DFT results

Within BEEF-vdW on rev-vdW-DF2 geometries, an ordered monolayer of the thiol C12H10S (R-SH → RS* + H*, R = biphenyl-4-yl, H* on a surface anion) on bare monoclinic HfO2(001) (3.79 molecules per nm², 2 per cell) (remark: this kind of calculation missed its lab check; such changes were mostly too negative) is found to have a work function shift ΔΦ on coating (vacuum-level step, excluding band bending) of -1.18 eV.
Within optB88-vdW on rev-vdW-DF2 geometries, an ordered monolayer of the phosphonic acid C4H11O3P (R-PO(OH)2 → RPO3* + H2, R = butyl) on clean copper (100) surface (5.26 molecules per nm², 2 per cell) (remark: this kind of calculation missed its lab check; such changes were mostly too negative; noisy by about 0.05 eV) is found to have a ΔΦ of 0.44 eV.